We ran r²SCAN+rVV10 on the band of the bend of GeH bonded to Ge and two Si (2 modes per cell) at the reacting site after the step NH3(g) → NH2* + H* (at the two atoms of one dimer (bare Ge and bare Ge)) on Si (001) (2×1 phase, H-capped elsewhere) (simulation cell of 2.4 nm²) (remark: not checked against measurements; this method's intensities are noisy on Si and Ge, and weak ones by twofold or more; the product may have lower forms) and found that its out-of-plane IR intensity per cell is 7.2 km/mol.